r2SCAN run on a-InGaO (In:Ga = 1:1), O atom (bonded to 3 In; to 4 In without the defect; 3.74 Å from the defect) at interstitial H (charge +1; as a hydroxyl; nearest metals In at 2.7 Å, In at 2.7 Å, In at 2.9 Å, Ga at 2.9 Å and In at 3.0 Å) (remark: not checked against measurements; a learned potential made the glass; without the cell's charged background, about 0.2 eV higher per unit of positive charge; with the core hole its sign may differ) finished: initial-state chemical shift of the O 1s binding energy from its mean in the defect-free film = -0.18 eV, ΔEB(O 1s, initial state) with respect to the same site in the defect-free cell = -0.25 eV
r2SCAN run on amorphous indium gallium zinc oxide with an atomic ratio of In:Ga:Zn = 4:2:3, O atom (bonded to 2 In, 1 Ga and 1 Zn; 3.09 Å from the defect) at an O vacancy (charge 0; the missing O was bonded to 1 In and 2 Ga; nearest metals Ga at 1.5 Å, In at 1.7 Å, Ga at 2.9 Å, In at 3.0 Å and Zn at 3.2 Å) (remark: not checked against measurements; a learned potential made the glass; with the core hole its sign may differ) finished: initial-state chemical shift of the O 1s binding energy from its mean in the defect-free film = 0.07 eV, ΔEB(O 1s, initial state) with respect to the same site in the defect-free cell = -0.04 eV
r2SCAN run on amorphous InGaZnO4 of low density (5.53 g/cm³), O atom (bonded to 1 In, 1 Ga and 1 Zn; to 1 In, 1 Ga and 2 Zn without the defect; 2.24 Å from the defect) at interstitial H (charge +1; as a hydroxyl; nearest metals Zn at 2.4 Å, In at 2.6 Å, In at 2.7 Å, Ga at 2.9 Å and In at 3.4 Å) (remark: not checked against measurements; a learned potential made the glass; includes a lasting rearrangement of the glass; without the cell's charged background, about 0.2 eV higher per unit of positive charge; with the core hole its sign may differ) finished: initial-state chemical shift of the O 1s binding energy from its mean in the defect-free film = -0.29 eV, ΔEB(O 1s, initial state) with respect to the same site in the defect-free cell = -0.22 eV
r2SCAN run on amorphous indium gallium zinc oxide with an atomic ratio of In:Ga:Zn = 1:1:2, O atom (bonded to 1 In, 1 Ga and 2 Zn; 3.23 Å from the defect) at interstitial H (charge -1; as H on metal; nearest metals Zn at 1.7 Å, Zn at 1.9 Å, In at 2.2 Å, Zn at 2.7 Å and Ga at 3.5 Å) (remark: not checked against measurements; a learned potential made the glass; usually not the lowest form at this charge; without the cell's charged background, about 0.2 eV higher per unit of positive charge; with the core hole its sign may differ) finished: initial-state chemical shift of the O 1s binding energy from its mean in the defect-free film = -0.07 eV, ΔEB(O 1s, initial state) with respect to the same site in the defect-free cell = -0.20 eV
r2SCAN run on amorphous indium gallium zinc oxide with an atomic ratio of In:Ga:Zn = 2:1:2, O atom (bonded to 2 In and 2 Zn; 3.31 Å from the defect) at an O vacancy (charge +2; the missing O was bonded to 2 In and 2 Zn; nearest metals Zn at 1.8 Å, In at 2.3 Å, Zn at 2.9 Å, In at 2.9 Å and Zn at 3.2 Å) (remark: not checked against measurements; a learned potential made the glass; without the cell's charged background, about 0.2 eV higher per unit of positive charge; with the core hole its sign may differ) finished: initial-state chemical shift of the O 1s binding energy from its mean in the defect-free film = 0.07 eV, ΔEB(O 1s, initial state) with respect to the same site in the defect-free cell = -0.12 eV
r2SCAN run on amorphous indium gallium zinc oxide with an atomic ratio of In:Ga:Zn = 4:1:1, O atom (bonded to 1 In and 3 Zn; 2.74 Å from the defect) at an O vacancy (charge +2; the missing O was bonded to 1 In, 1 Ga and 2 Zn; nearest metals In at 2.3 Å, Zn at 2.4 Å, Zn at 2.5 Å, Ga at 3.1 Å and Zn at 3.2 Å) (remark: not checked against measurements; a learned potential made the glass; includes a lasting rearrangement of the glass; without the cell's charged background, about 0.2 eV higher per unit of positive charge; with the core hole its sign may differ) finished: initial-state chemical shift of the O 1s binding energy from its mean in the defect-free film = 0.48 eV, ΔEB(O 1s, initial state) with respect to the same site in the defect-free cell = 0.04 eV
r2SCAN run on a-InGaO (In:Ga = 3:1), O atom (bonded to 3 In; 2.79 Å from the defect) at an O vacancy holding two H (charge +2; as one H on metal and a hydroxyl; the missing O was bonded to 2 In and 2 Ga; nearest metals Ga at 2.0 Å, In at 2.2 Å, Ga at 2.2 Å, In at 2.7 Å and Ga at 3.4 Å) (remark: not checked against measurements; a learned potential made the glass; without the cell's charged background, about 0.2 eV higher per unit of positive charge; with the core hole its sign may differ) finished: initial-state chemical shift of the O 1s binding energy from its mean in the defect-free film = -0.31 eV, ΔEB(O 1s, initial state) with respect to the same site in the defect-free cell = 0.11 eV
r2SCAN run on amorphous indium gallium zinc oxide with an atomic ratio of In:Ga:Zn = 2:2:1, O atom (bonded to 1 In, 1 Ga and 1 Zn; 3.89 Å from the defect) at interstitial H (charge +1; as a hydroxyl; nearest metals Zn at 2.3 Å, Zn at 2.5 Å, In at 2.7 Å, Ga at 2.9 Å and Ga at 3.0 Å) (remark: not checked against measurements; a learned potential made the glass; includes a lasting rearrangement of the glass; without the cell's charged background, about 0.2 eV higher per unit of positive charge; with the core hole its sign may differ) finished: initial-state chemical shift of the O 1s binding energy from its mean in the defect-free film = -0.31 eV, ΔEB(O 1s, initial state) with respect to the same site in the defect-free cell = 0.03 eV
r2SCAN run on amorphous indium gallium zinc oxide with an atomic ratio of In:Ga:Zn = 2:1:1, O atom (bonded to 3 In and 1 Zn; 3.18 Å from the defect) at an O vacancy (charge +2; the missing O was bonded to 3 In and 1 Zn; nearest metals In at 2.2 Å, In at 2.6 Å, Zn at 2.7 Å, In at 2.7 Å and In at 3.3 Å) (remark: not checked against measurements; a learned potential made the glass; includes a lasting rearrangement of the glass; without the cell's charged background, about 0.2 eV higher per unit of positive charge; with the core hole its sign may differ) finished: initial-state chemical shift of the O 1s binding energy from its mean in the defect-free film = -0.34 eV, ΔEB(O 1s, initial state) with respect to the same site in the defect-free cell = -0.22 eV
r2SCAN run on amorphous indium gallium zinc oxide with an atomic ratio of In:Ga:Zn = 1:3:6, O atom (bonded to 2 Ga and 1 Zn; 2.94 Å from the defect) at an O vacancy holding two H (charge +2; as one H on metal and a hydroxyl; the missing O was bonded to 1 Ga and 3 Zn; nearest metals Ga at 1.8 Å, Zn at 2.1 Å, Zn at 2.3 Å, Zn at 2.8 Å and Zn at 3.3 Å) (remark: not checked against measurements; a learned potential made the glass; the structure isn't a minimum in HSE06; without the cell's charged background, about 0.2 eV higher per unit of positive charge; with the core hole its sign may differ) finished: initial-state chemical shift of the O 1s binding energy from its mean in the defect-free film = 0.06 eV, ΔEB(O 1s, initial state) with respect to the same site in the defect-free cell = 0.03 eV
r2SCAN run on amorphous indium gallium zinc oxide with an atomic ratio of In:Ga:Zn = 3:1:2, O atom (bonded to 1 In, 2 Ga and 1 Zn; 2.69 Å from the defect) at interstitial H (charge -1; as H on metal; nearest metals Zn at 1.7 Å, In at 1.9 Å, In at 2.8 Å, Zn at 3.0 Å and Zn at 3.2 Å) (remark: not checked against measurements; a learned potential made the glass; usually not the lowest form at this charge; includes a lasting rearrangement of the glass; without the cell's charged background, about 0.2 eV higher per unit of positive charge; with the core hole its sign may differ) finished: initial-state chemical shift of the O 1s binding energy from its mean in the defect-free film = 0.26 eV, ΔEB(O 1s, initial state) with respect to the same site in the defect-free cell = -0.14 eV
r2SCAN run on a-InZnO (In:Zn = 1:2), O atom (bonded to 1 In and 3 Zn; 3.56 Å from the defect) at interstitial H (charge +1; as a hydroxyl; nearest metals Zn at 2.4 Å, Zn at 2.6 Å, Zn at 2.6 Å, In at 2.7 Å and In at 2.8 Å) (remark: not checked against measurements; a learned potential made the glass; without the cell's charged background, about 0.2 eV higher per unit of positive charge; with the core hole its sign may differ) finished: initial-state chemical shift of the O 1s binding energy from its mean in the defect-free film = 0.59 eV, ΔEB(O 1s, initial state) with respect to the same site in the defect-free cell = -0.09 eV
r2SCAN run on amorphous indium gallium zinc oxide with an atomic ratio of In:Ga:Zn = 5:1:6, O atom (bonded to 3 In and 1 Ga; 3.23 Å from the defect) at an O vacancy holding one H (charge +1; as H on metal; the missing O was bonded to 2 In and 2 Zn; nearest metals Zn at 2.0 Å, In at 2.2 Å, Zn at 2.2 Å, In at 2.3 Å and Ga at 3.7 Å) (remark: not checked against measurements; a learned potential made the glass; without the cell's charged background, about 0.2 eV higher per unit of positive charge; with the core hole its sign may differ) finished: initial-state chemical shift of the O 1s binding energy from its mean in the defect-free film = 0.54 eV, ΔEB(O 1s, initial state) with respect to the same site in the defect-free cell = 0.10 eV
r2SCAN run on a-InGaO (In:Ga = 1:2), O atom (bonded to 3 In and 1 Ga; 2.94 Å from the defect) at interstitial H (charge -1; as H on metal; nearest metals Ga at 1.5 Å, In at 3.0 Å, In at 3.0 Å, Ga at 3.1 Å and Ga at 3.2 Å) (remark: not checked against measurements; a learned potential made the glass; usually not the lowest form at this charge; without the cell's charged background, about 0.2 eV higher per unit of positive charge; with the core hole its sign may differ) finished: initial-state chemical shift of the O 1s binding energy from its mean in the defect-free film = 0.03 eV, ΔEB(O 1s, initial state) with respect to the same site in the defect-free cell = 0.18 eV
r2SCAN run on amorphous indium gallium zinc oxide with an atomic ratio of In:Ga:Zn = 1:2:1, O atom (bonded to 2 Ga and 1 Zn; 2.84 Å from the defect) at an O vacancy (charge 0; the missing O was bonded to 1 In, 2 Ga and 1 Zn; nearest metals In at 1.4 Å, Ga at 1.8 Å, Zn at 2.5 Å, Ga at 2.5 Å and Ga at 3.5 Å) (remark: not checked against measurements; a learned potential made the glass; with the core hole its sign may differ) finished: initial-state chemical shift of the O 1s binding energy from its mean in the defect-free film = 0.16 eV, ΔEB(O 1s, initial state) with respect to the same site in the defect-free cell = 0.06 eV
r2SCAN run on glassy Ga2O3, O atom (bonded to 3 Ga; 3.50 Å from the defect) at an O vacancy (charge 0; the missing O was bonded to 3 Ga; nearest metals Ga at 1.6 Å, Ga at 1.6 Å, Ga at 1.9 Å, Ga at 3.4 Å and Ga at 3.5 Å) (remark: not checked against measurements; a learned potential made the glass; with the core hole its sign may differ) finished: initial-state chemical shift of the O 1s binding energy from its mean in the defect-free film = -0.17 eV, ΔEB(O 1s, initial state) with respect to the same site in the defect-free cell = -0.17 eV